crystal  symmetry  theory  volume [Å³ per atom]
niobium platinum sulfide NbPtS$_{4}$  P2/m, #10  optB88-vdW  20